With PBEsol on HSE06 geometries, we obtain for the Ga(Hf)–Y(Hf) pair in HfZrO4 (No. 7) (polar orthorhombic phase, Hf and Zr in alternate (001) planes, charge -1, spin 1/2, about C1 symmetry, nucleus: O with 2 Hf at 2.05 to 2.14 Å and 1 Zr at 2.16 Å, 4.98 Å from the atom with the most spin) (remark: a lower, rearranged state exists) an isotropic ¹⁷O hyperfine constant A_iso of -3.43 MHz, an axial component of the ¹⁷O hyperfine tensor, (A∥ − A_iso)/2 of -7.28 MHz, a ¹⁷O quadrupole coupling constant of 0.74 MHz and an atomic spin population (Voronoi partitioning) of 0.046 electrons.
Calculations on Ir(i) in alpha-quartz SiO2 (charge +2, spin 1/2, about C1 symmetry, nucleus: O with 2 Si at 1.68 Å and 1 Ir at 2.01 Å, 2.01 Å from the atom with the most spin) with PBEsol on HSE06 geometries yield an isotropic ¹⁷O hyperfine constant A_iso of -3.51 MHz, an axial component of the ¹⁷O hyperfine tensor, (A∥ − A_iso)/2 of -2.87 MHz, a ¹⁷O quadrupole coupling constant of 6.49 MHz and an atomic spin population (Voronoi partitioning) of 0.024 electrons.